{"compound": "bond-breaking step that turns adsorbed HCHO into adsorbed CH2 plus oxygen adatom on Al/Co-terminated CoAl(110)", "method": "rev-vdW-DF2", "remark": "not checked against measurements", "reaction energy (each species adsorbed separately) [eV]": -0.58}
{"compound": "clean Si(100) surface with the p(2×2) buckled-dimer reconstruction", "system": "one impact of a neutral 5 eV Cl atom, incident along the normal, on a line that passes 1.79 Å from Si at the top and 0.84 Å from Si 1.4 Å below the top, slab at 0 K", "method": "r2SCAN molecular dynamics", "remark": "one trajectory, not a mean", "greatest depth of the Cl (below the host's highest atom, negative above it) [Å]": 0.56, "closest approach of the projectile to any Si atom [Å]": 1.76, "greatest recoil energy of any of the slab's Si atoms [eV]": 2.95}
{"compound": "low-density non-crystalline SiO2", "system": "one H2 molecule, at one cell's bottleneck, in a ring of 9 Si and 9 O atoms, centred 2.68 Å from the nearest atom of the undisturbed glass, closest contact H to O 2.52 Å", "method": "rev-vdW-DF2 on r2SCAN+rVV10 geometries", "remark": "not checked against measurements; the glass is a bond-switching model; one of the path's saddles is unconfirmed, so the barrier may be too low", "barrier to permeation (highest point of the easiest path through the glass, relative to the free gas) [eV]": -0.01, "barrier to diffusion (highest point of the easiest path through the glass, relative to the lowest site) [eV]": 0.13}
{"compound": "hydroxylated m-HfO2(-111), OH_t = 2.3 nm⁻² and OH_br = 2.3 nm⁻² (t = terminal, br = bridging)", "system": "reaction O-MoCl4* + H2O → O-MoCl3(OH)* + HCl (co-reactant's ligand exchange; following O-H* + MoCl5 → O-MoCl4* + HCl; the grafted Mo is bonded to two O of the surface), 1.31 nm² cell", "method": "rev-vdW-DF2//r2SCAN+rVV10", "remark": "not checked against measurements", "adsorption energy before reaction (negative if bound) [eV]": -1.27, "reaction energy (from the separated reactants to the separated products) [eV]": 0.41, "reaction energy (from the separated reactants to the separated products, at the best site found) [eV]": -0.10, "reaction energy (from the separated reactants to the adsorbed products, before desorption) [eV]": 0.14, "desorption energy of the gaseous product [eV]": 0.27}
{"compound": "cubic elemental tantalum", "space_group": "Im-3m", "system": "free-standing (111) nanofilm (thickness 0.67 nm), 7 atomic layers", "method": "RPBE on rescaled r2SCAN geometries", "remark": "functionals differ widely on its moments", "largest atomic magnetic moment [μB]": 0.00}
{"compound": "the aqueous oxidation of the Ge-H bond of GeH3-H by HO2⁻", "system": "3 further explicit waters, etchant at 1 mol/L, one-step oxidation", "method": "PBE0-D3(BJ)/SMD//B3LYP-D4", "remark": "this method missed its lab check", "Gibbs energy of the reactant complex relative to the separated reactants (25 °C) [kJ/mol]": 16.1, "Gibbs energy of the transition state relative to the separated reactants (Ge-O forms, H-O forms, Ge-H breaks, O-O breaks and H transfer, 25 °C) [kJ/mol]": 115.1, "Gibbs energy of the product complex relative to the separated reactants (25 °C) [kJ/mol]": -341.3}
{"compound": "reaction [HfCl(OH)(H2O)6]²⁺ ⇌ [HfCl(OH)2(H2O)4]⁺ + H2O + H⁺ in aqueous solution", "method": "LC-ωPBE-D3(BJ)/SMD//B3LYP-D4 with no outer waters and a literature proton hydration energy", "remark": "the same calculation in ωB97M-V/SMD missed its lab check; the method's mean absolute error on like measurements is 4.1 log units", "pKa at 25 °C": -1.6}
{"compound": "clean Mo(110) surface", "system": "N atom (in C2H6N; bonded to 2 C, and to 2 Mo of the surface) of reacted Mo(NtBu)2(NMe2)2 (split into C10H24MoN3 (on Mo) and C2H6N (on Mo)), coverage 0.65 per nm²", "method": "r2SCAN+rVV10", "remark": "other products may be lower", "bond length N-C [Å]": 1.47, "shortest bond length N-Mo (to the surface) [Å]": 2.19, "longest bond length N-Mo (to the surface) [Å]": 2.24, "height above the adsorbate-free surface's top heavy atom [Å]": 1.9}
{"compound": "slab model of the monoclinic ZrO2 (-101) surface (P21/c, free-standing, 8 cation layers)", "system": "with 2 H2O taken up on each face per 35 Å² cell", "method": "r2SCAN on r2SCAN+rVV10 geometries", "remark": "not checked against measurements", "energy relative to the bulk monoclinic (P21/c) phase and free H2O at 0 K [meV per cation]": 31.4}
{"compound": "rhombohedral perovskite lanthanum aluminium oxide", "system": "tin substituting for aluminum", "method": "r2SCAN with HSE06 band edges + a hydrogenic model with r2SCAN's band mass", "remark": "r2SCAN misplaces the host's 4f levels; the host's gap may be too narrow; this method missed its lab check", "transition level above valence band (+1/0) [eV]": 5.30, "transition level below conduction band (+1/0) [eV]": 0.01}
{"compound": "alpha-aluminum(III) oxide", "space_group": "R-3c", "system": "complex of an oxygen vacancy and carbon substituting for oxygen, charge +1, spin 1/2, about C1 symmetry, nucleus: O with 4 Al at 1.81 to 2.06 Å, 2.55 Å from the atom with the most spin", "method": "HSE06", "principal ¹⁷O hyperfine value (smallest in size) [MHz]": -11.3, "principal ¹⁷O hyperfine value (middle in size) [MHz]": -11.9, "principal ¹⁷O hyperfine value (largest in size) [MHz]": -24.5, "core-polarization part of the isotropic ¹⁷O hyperfine coupling [MHz]": 2.67}
{"compound": "beta′-NbRu", "system": "r2SCAN structure", "method": "PBEsol + Boltzmann transport with a constant mean free path", "remark": "not checked against measurements; the lattice has imaginary phonons at 295 K in one or more functionals", "transverse orbital magnetoresistance Δρ/ρ (averaged over three axes, with field times mean free path at 100 T nm) [%]": 0.52, "transverse orbital magnetoresistance Δρ/ρ (averaged over three axes, with field times mean free path at 1000 T nm) [%]": 20, "longitudinal orbital magnetoresistance Δρ/ρ (averaged over three axes, with field times mean free path at 100 T nm) [%]": 0.27, "longitudinal orbital magnetoresistance Δρ/ρ (averaged over three axes, with field times mean free path at 1000 T nm) [%]": 7.7}
{"compound": "gaseous CF3CHI", "method": "ωB97M-V//ωB97X-D3(BJ)", "remark": "not checked against measurements", "adiabatic electron affinity [eV]": 2.06}
{"compound": "formation of Ru(C2H5)(dmbd)I(CO)2 by gas-phase oxidative addition of CH3CH2I to Ru(dmbd)(CO)2", "system": "dmbd: 2,3-dimethylbutadiene", "method": "r2SCAN-D4//ωB97X-D3(BJ)", "remark": "the same calculation in ωB97M-V missed its lab check on transition metals' reaction enthalpies", "reaction enthalpy at 298 K [kJ/mol]": -90.8}
{"compound": "NH2/NH-terminated amorphous Si3N4 (4.3 NH2/nm², 4.3 NH/nm²)", "system": "reaction N-H* + RuCpEt(CO)2 → N-RuEt(CO)2* + CpH (RuCpEt(CO)2 = dicarbonyl(cyclopentadienyl)(ethyl)ruthenium) at a full inhibitor layer of acetylacetone (enol) (bound by Hacac + NH2* → C5H7O2* + NH3; 3.4 per nm²), less one molecule per cell,, 1.16 nm² cell", "method": "r2SCAN+rVV10", "remark": "not checked against measurements; its edge-sharing tetrahedra may be unusually reactive; one patch of a glass that a learned potential made; the slab has a lower form", "reaction energy (from the separated reactants to the adsorbed products) [eV]": 1.38}
{"compound": "amorphous In-Ga oxide (In:Ga = 1:5)", "system": "O atom (bonded to 3 Ga; 2.62 Å from the defect) at an O vacancy holding two H (charge 0; as two H on metals; the missing O was bonded to 3 Ga; nearest metals Ga at 2.0 Å, Ga at 2.0 Å, Ga at 2.5 Å, Ga at 3.2 Å and Ga at 3.6 Å)", "method": "r2SCAN", "remark": "such values missed their lab check; a learned potential made the glass; the sign means little, as η is near 1", "quadrupole coupling C_Q of ¹⁷O [MHz]": 3.80, "field-gradient asymmetry η": 0.95}
{"compound": "Be_Al at the 180° (10-10) domain wall in wurtzite AlN", "system": "the zigzag inversion boundary IDB*, charge -1, one defect per 185 Å² of wall, wall moving held flat", "method": "PBEsol on r2SCAN+rVV10 geometries", "remark": "not checked against measurements; uncorrected for its images' field, which can attract the wall", "barrier for the wall to step through the defect (easier direction) [eV]": 5.060, "barrier for the wall to step through the defect (harder direction) [eV]": 5.235, "highest overall climb for the wall to pass the defect (easier direction) [eV]": 5.739, "highest overall climb for the wall to pass the defect (harder direction) [eV]": 5.739}
{"compound": "gamma-TiCu", "system": "r2SCAN structure", "method": "r2SCAN + Boltzmann transport with a constant mean free path", "remark": "this method missed its lab check", "apparent carrier density from the size of the mean Hall coefficient at 295 K [×10²² cm⁻³]": 6.24, "Hall mobility at 295 K per nm of mean free path [cm²/(V s)]": 0.889}
{"compound": "amorphous indium gallium zinc oxide with an atomic ratio of In:Ga:Zn = 3:1:2", "system": "Zn atom (bonded to 4 O at 1.96 to 2.08 Å), defect-free, quenched sample 1", "method": "r2SCAN", "remark": "such values missed their lab check; a learned potential made the glass", "quadrupole coupling C_Q of ⁶⁷Zn [MHz]": 19.0, "field-gradient asymmetry η": 0.54}
{"compound": "MoO2Cl2 on (2×1) Si0.5Ge0.5(100) with the dimer dangling bonds saturated by chlorine, one Cl per dimer atom", "system": "coverage 0.82 per nm², reacted: MoO2Cl3 (with Cl from the surface, on Si)", "method": "rev-vdW-DF2//r2SCAN+rVV10", "remark": "not checked against measurements; one random arrangement of the alloy; other products may be lower", "reactive adsorption energy from the gas (negative if exothermic) [eV]": -0.50}
{"compound": "the reaction Ti(CH3)2(Cp)* → Ti(CH3)2* + (Cp)* on Si-terminated C49-TiSi2(021) (axes a < c < b)", "method": "RPBE//rev-vdW-DF2", "activation barrier from the adsorbed reactant [eV]": 1.56}
{"compound": "CCHCHCHCO adsorbed on Co(0001)", "method": "rev-vdW-DF2", "shortest bond from adsorbate C to surface Co [Å]": 1.84, "shortest bond from adsorbate O to surface Co [Å]": 2.11, "longest C-C bond length within the adsorbate [Å]": 1.45, "C-H bond length within the adsorbate [Å]": 1.09, "C-O bond length within the adsorbate [Å]": 1.32}
{"compound": "interstitial H in amorphous In-Ga-Zn oxide (In:Ga:Zn = 1:3:6)", "system": "154-atom sample no. 3", "method": "r2SCAN + transition-state theory", "remark": "a learned potential made the glass; the activation energy is too high, to judge by measurements", "activation energy of the defect's diffusivity (charge +1, 100 to 400 °C) [eV]": 1.08, "log10 of the diffusivity's Arrhenius prefactor in cm²/s (charge +1, 100 to 400 °C)": -2.2}
{"compound": "monolayer BN on a polar monolayer of α-In2Se3-type Al2Se3", "system": "√7×√7 on √3×√3 cells, rotated by 11°, the polar layer strained to fit, the polar layer's dipole away from BN, which lies on its sixfold side", "method": "r2SCAN+rVV10", "remark": "not checked against measurements", "valence band maximum relative to the vacuum above (at K in the supercell's folded zone) [eV]": -6.070, "share of the valence band maximum on layer 1 from the bottom [%]": 1, "share of the valence band maximum on layer 2 from the bottom [%]": 99, "conduction band minimum relative to the vacuum above (at M in the supercell's folded zone) [eV]": -4.764, "share of the conduction band minimum on layer 1 from the bottom [%]": 100, "share of the conduction band minimum on layer 2 from the bottom [%]": 0.00}